First-principles data

[r2SCAN meta-GGA] ordered MgSe0.2S0.8 in I4/mmm: ΔEf = -1.62 eV atom⁻¹
[r2SCAN meta-GGA] K2Cu(CO3)2 in Fdd2: conduction-band effective mass = 15.00 m_0
[r2SCAN meta-GGA] Y2MgRu2 in P4/mbm: ⟨ε2^inter⟩ (800–2500 nm) = 37
[r2SCAN meta-GGA] calcium manganese nickel arsenide (Ca2MnNi3As4) in P-4m2: magnetization M = 0.39 μB/atom
[r2SCAN meta-GGA] Ti2TaGe in P4/mmm: orbital-resolved DOS at EF for Ti 3d (eV⁻¹ per Ti atom) = 0.96, orbital-resolved DOS at EF for Ta 5d (eV⁻¹ per Ta atom) = 0.72, orbital-resolved DOS at EF for Ge 4s (eV⁻¹ per Ge atom) = 0.012, orbital-resolved DOS at EF for Ge 4p (eV⁻¹ per Ge atom) = 0.23
[r2SCAN + spin-orbit coupling] indium tin sulfide (In2Sn3S7) in P2_1/m: Eg (r2SCAN+SOC) = 0.69 eV
[r2SCAN+rVV10] Rb3CePa2Te6 in C2/m: magnetization M = 0.42 μB/atom
[r2SCAN+rVV10] AuSb2Xe2F12 in P-1: maximum local spin magnetic moment μ_spin within a sphere = 0.49 μ_B
[r2SCAN meta-GGA] magnesium tantalum nitride (Mg5Ta3N8) in R-3m: incompressibility = 212 GPa
[r2SCAN+U] AlVO3 in P-1: stiffness coefficient c45 = -0.1 GPa, stiffness coefficient c46 = 18.5 GPa, stiffness coefficient c56 = -9.2 GPa
[r2SCAN+rVV10] Cs3AuHCl in P2_1/m: ΔE_hull = 67 meV atom⁻¹, cohesion energy = 2.55 eV atom⁻¹, density = 4.43 g/cc, formation energy E_f calculated with spin–orbit coupling (SOC) = -0.899 eV atom⁻¹
[r2SCAN+U] CaCoSi4O10 in Ccce: DOS effective mass md* of the conduction band = 1.4 m_0, conduction-band effective DOS at room temperature = 4.2e+19 cm^-3, E(next same-spin CB) − E(lowest CB) = 0.00 eV, spin splitting between the conduction band edges = 0.79 eV, valence-band hole effective mass = 16 m_0, hole density-of-states effective mass = 8.8 m_0
[r2SCAN meta-GGA] Mg2MnGa3 in Cmcm: modulus of rigidity = 41.5 GPa, modulus of elasticity in tension = 102 GPa, Poisson's ratio = 0.23, density = 5.11 g/cc, K = 62.9 GPa, elastic anisotropy (universal index) = 0.24
[r2SCAN+rVV10] C16H12Br2CuN4 in P-1: shortest C–H distance = 1.08 angstrom, shortest C–N distance = 1.32 angstrom, first-neighbor distance r(C–C) = 1.37 angstrom, shortest Cu–N distance = 1.95 angstrom, shortest Cu–Br distance = 2.39 angstrom
[r2SCAN meta-GGA] Nb6MoCr intermetallic in I4/mmm: reflectance at 450 nm = 58 %, reflectance at 550 nm = 59 %, reflectance at 633 nm = 59 %, reflectance at 650 nm = 59 %
[r2SCAN meta-GGA] ordered Cs1.5Na0.5BeF4 in P-3m1: unsigned quadrupole coupling constant (QCC) of Be = 0.188 MHz, highest pure quadrupole resonance frequency of beryllium = 0.094 MHz
[r2SCAN meta-GGA] ZrAgAl in Pnma: unscreened free-electron (Drude) plasma energy = 2.04 eV, smallest eigenvalue of the unscreened plasma frequency tensor = 1.85 eV, position of the lowest plasmon resonance = 13.91 eV, localized surface plasmon resonance quality factor −ε1/ε2 at 633 nm = 0.12, solar energy absorption of an opaque layer = 43 %, T_vis of a 10 nm film = 28 %
[r2SCAN meta-GGA] Y4AsPSe2 in P2/m: CIE L* = 47, CIELAB a* = -10, b* coordinate in CIELAB colour space = -16, CIELAB chroma = 19
[r2SCAN meta-GGA] magnesium palladium silicide (Mg2Pd2Si) in C2/c: real part of the dielectric function at 633 nm = -5.6, ε″(633 nm) = 18
[r2SCAN+rVV10] cesium magnesium bismuth phosphide (Cs2Mg2BiP) in P4mm: hole effective mass in the ab plane = 0.41 m_0, hole mass parallel to the c-axis = 4.4 m_0
[r2SCAN meta-GGA] Zr2Pd9In intermetallic in P4/mmm: orbital-resolved DOS at EF for Zr 4d (eV⁻¹ per Zr atom) = 0.34, orbital-resolved DOS at EF for Pd 4d (eV⁻¹ per Pd atom) = 0.066, orbital-resolved DOS at EF for In 5s (eV⁻¹ per In atom) = 0.067, orbital-resolved DOS at EF for In 5p (eV⁻¹ per In atom) = 0.22
[r2SCAN meta-GGA] CaLa2Au intermetallic in P4mm: magnetization M = 0.00 μB/atom
[r2SCAN + spin-orbit coupling] rubidium yttrium indium oxide (Rb3Y2InO6) in C2/m: SOC-induced valence-band spin splitting = 0.00 meV, k-linear spin-splitting coefficient of the valence band = 0.00 eV Å, spin-splitting energy ΔE (CB) = 0.00 meV, k-linear conduction-band spin-splitting coefficient = 0.00 eV Å
[r2SCAN meta-GGA] Co10AlB3 in Fm-3m: Vzz at the Al nucleus = 0.00 ×10²¹ V/m², Vzz at the B nucleus = 0.19 ×10²¹ V/m², B quadrupolar asymmetry parameter ηQ = 0.00, unsigned quadrupole coupling constant (QCC) of B = 0.184 MHz, highest pure quadrupole resonance frequency of boron = 0.092 MHz
[r2SCAN meta-GGA] CaRh2In9 intermetallic in P6/mmm: volume = 23.8 Å³/atom
[r2SCAN meta-GGA] ordered SrCu2Ge1.5Si0.5 in P-4m2: ωp = 5.49 eV, root mean square (RMS) electron velocity on the Fermi surface = 7.60 ×10⁵ m/s, ρ0 × λ = 12.7 ×10⁻¹⁶ Ω m², smallest intraband plasma frequency = 4.40 eV, ωp,max = 5.97 eV, electrical resistivity times electron mean free path (ρ·λ) for transport along the best axis = 10.7 ×10⁻¹⁶ Ω m²
[r2SCAN+rVV10] rubidium terbium thulium telluride (Rb2TbTmTe4) in P2/m (remark: 4f levels left out): calculated VBM–CBM gap = 1.58 eV
[r2SCAN meta-GGA] Zr4CN in Imma (remark: metallic, and in good metals electrons carry most of the heat): K/G = 2.59, speed of sound (longitudinal) = 5.73 km/s, speed of sound (transverse waves) = 2.89 km/s, vm = 3.24 km/s, Debye temperature = 377 K, minimum lattice thermal conductivity = 0.98 W m⁻¹ K⁻¹
[r2SCAN+rVV10 shifted to the HSE06 gap] Rb2SrZn2S4 in C2/m: refractive index at 589 nm for light polarized along c = 2.09, b-axis refractive index at 589 nm = 2.14, refractive index n at 589 nm for polarisation normal to (100) = 2.15
[r2SCAN meta-GGA] molybdenum ruthenium gallium boride (Mo2Ru5GaB2) in P4/mbm: volume = 12.4 Å³/atom
[r2SCAN + spin-orbit coupling] C14H12BrNO in P-1: SOC-induced valence-band spin splitting = 0.00 meV, k-linear spin-splitting coefficient of the valence band = 0.00 eV Å, spin-splitting energy ΔE (CB) = 0.00 meV, k-linear conduction-band spin-splitting coefficient = 0.00 eV Å
[r2SCAN meta-GGA] ScCuAl2 in Cmcm: Vzz at the Sc nucleus = -1.64 ×10²¹ V/m², Sc quadrupolar asymmetry parameter ηQ = 0.99, unsigned quadrupole coupling constant (QCC) of Sc = 8.74 MHz, highest pure quadrupole resonance frequency of scandium = 1.68 MHz, Vzz at the Cu nucleus = 2.97 ×10²¹ V/m², Cu quadrupolar asymmetry parameter ηQ = 0.37